Calculated properties

bare (111)-oriented rhodium surface, surface Rh atom (bonded to 9 Rh, and to Cl and W of the adsorbate; 0.2 Å above the adsorbate-free surface's top heavy atom; one of 2 alike) beside intact adsorbed WCl5, adsorbed at an areal density of 1.01/nm² by r²SCAN on r²SCAN+rVV10 geometries (remark: includes a rearrangement of the slab; may be in another magnetic state; at best metastable, as a reacted form is lower) => Bader charge of Rh (ground state) 0.01 e, Bader charge of Rh (with the core hole, counting its charge) -0.10 e